DFT results

HSE06 on r2SCAN geometries gives an O atom (neighbours Ga at 1.83 Å (which has 3 O), Ga at 1.92 Å (5 O), In at 2.17 Å (5 O); 2.92 Å from the defect) at an O vacancy holding one H (charge 0; as H on metal; the missing O was bonded to 1 Ga and 3 Zn; nearest metals Zn at 1.7 Å, Zn at 1.9 Å, Ga at 2.1 Å, Zn at 2.2 Å and In at 3.4 Å) in amorphous InGaZnO4 (remark: not checked against measurements; a learned potential made the glass; it may ionize in a larger cell; this form is never the stable one in HSE06) a contact hyperfine parameter for O-17 of -40.9 MHz, a principal ¹⁷O hyperfine coupling constant of smallest magnitude of -34.8 MHz, an intermediate-magnitude principal component of the oxygen-17 hyperfine interaction of -35.1 MHz and a ¹⁷O hyperfine principal value (largest in magnitude) of -52.8 MHz. LAK on r2SCAN geometries gives an O atom (neighbours Ga at 1.78 Å (which has 4 O), Ga at 1.82 Å (4 O); 2.51 Å from the defect) at an O vacancy with two H 3.8 and 4.0 Å away (charge +1; as unbonded H and H on metal; the missing O was bonded to 3 Ga; the metals nearest to the vacant site are Ga at 1.7 Å, Ga at 2.1 Å, Ga at 2.5 Å, Ga at 3.0 Å and Ga at 3.4 Å) in gallium zinc oxide (amorphous, 5 Ga per 1 Zn) (remark: a learned potential made the glass; this form is never the stable one in HSE06) a contact hyperfine parameter for O-17 of -14.3 MHz, a principal ¹⁷O hyperfine coupling constant of smallest magnitude of -0.7 MHz, an intermediate-magnitude principal component of the oxygen-17 hyperfine interaction of -1.2 MHz and a ¹⁷O hyperfine principal value (largest in magnitude) of -41.1 MHz.